Calculated properties

| compound | space group | system | method | remark | result |
|---|---|---|---|---|---|
| stannite Ag2ZnSnS4 | - | +1% isotropic strain within the (001) plane | PET-OMAD-S (machine-learned potential) | - | energy relative to the unstrained structure 0.788 meV/atom; average of the two in-plane principal stresses (tension taken as positive) 0.546 GPa |
| Sr2MnO2Cl2 | I4/mmm | uniaxially strained by +1.6% along [001], zero transverse strain | PET-OMat-S (machine-learned potential) | - | lowest zone-center optical phonon frequency (negative if imaginary) 78.84 cm⁻¹ |
| CaYRh4 | F-43m | - | PBEsol | - | ΔE_f -0.56 eV per atom |
| CsRb3Sr2Ca2As4 | Fmm2 | at 1.5 gigapascals | optB88-vdW | - | calculated bandgap energy 1.20 eV |
| Co3Si | P63/mmc | +1.2% uniaxial strain along [0001] | HSE06 | - | mean density of states in a window of roughly ±0.2 eV centred on E_F 0.484 states/eV per atom; energy relative to the unstrained structure 2.007 meV/atom; uniaxial tensile stress (negative in compression) 5.569 GPa |
| AlPS4 | I-4 | - | rSCAN | doubtful | direction-averaged hole mass m_h (harmonic mean) 1.033 mₑ |
| Ta2Ti2VN5 | P-6m2 | - | LDA | doubtful: it includes the strain energy of another functional's geometry | ΔE_f -1.62 eV per atom |
| RhCu | Pm-3m | - | rVV10 | - | C12 170.6 GPa; C44 121.2 GPa; maximum atom-resolved spin moment 0.879 μB; Hill-averaged Poisson ratio 0.381 |
| rutile PbO2 | - | under uniaxial strain of +1.5% in the [100] direction | r2SCAN | doubtful: the gap is so narrow that the bands may be crossed or inverted | calculated direct gap E_g,dir 0.040 eV |
| Ga2Ge | C2/m | - | PET-OMAD-S (machine-learned potential) | - | VRH shear modulus G 6.72 GPa; aggregate Young's modulus Y (VRH) 19.45 GPa; Hill-averaged Poisson ratio 0.446; longitudinal wave velocity of the polycrystalline aggregate 3.265 km/s; S-wave velocity of the polycrystalline material 1.016 km/s; Debye temperature from elastic constants 131.4 K |
| Cu3Ni3Sn2 | Fmmm | +1.5% biaxial strain in the (100) plane | PET-OMat-S (machine-learned potential) | - | cell volume per atom 13.7 Å³/atom |
| LaY3Pd4O10 | Pm | +2.4% isotropic strain within the (001) plane | PBEsol | doubtful | static ε_r 20.6 |